Computed values

[DFT-r2SCAN] La3RhGa3 in C2/m: E_form = -0.7 eV/atom
[r2SCAN+rVV10] Rb2PbZn2Se4 in C2/m: theoretical smallest same-k valence-to-conduction gap with SOC = 1.65 eV
[DFT-r2SCAN] CuBSe₂ in C2/m: stiffness coefficient c44 = 11.0 GPa, stiffness coefficient c55 = 33.0 GPa, stiffness coefficient c66 = 25.4 GPa, stiffness coefficient c15 = -17.6 GPa, stiffness coefficient c25 = -11.6 GPa, stiffness coefficient c35 = -11.9 GPa
[DFT-r2SCAN] Ca₂La₂CuTi₃O₁₂ in P4/mmm: electron effective mass for density of states calculations = 1.1 m0, effective density of states in the conduction band at room temperature = 2.7e+19 per cm³, ΔE to next CB (same spin) = 0.30 eV, hole eff. mass = 0.62 m0, hole DOS effective mass = 1.8 m0, N_V (300 K) = 5.8e+19 per cm³
[DFT-r2SCAN] Sr-Mg-Ir compound SrMg₂Ir in Cmcm: magnitude of e²qQ/h at the Mg site = 8.80 MHz, highest ν_NQR(Mg) = 2.57 MHz
[DFT-r2SCAN] Ti₂Pd₂Au₂InAl in P-4m2: ρ × λ (worst axis) = 18.8 ×10⁻¹⁶ Ω m², transport spin polarization = -9 %
[DFT-r2SCAN] MgB₁₂C₂ in Imma: theoretical band-gap energy = 2.4 eV
[r2SCAN shifted to the HSE06 gap] CoRh5S8 in F-43m: refractive index in the long-wavelength limit = 5.19, high-frequency dielectric constant ε_∞ = 27.0, 589 nm refractive index = 1.85, direct absorption onset at α = 1 μm⁻¹ = 1.08 eV, theoretical energy difference ΔE (absorption onset minus band gap) = 0.29 eV, direct absorption onset at α = 10 μm⁻¹ = 1.15 eV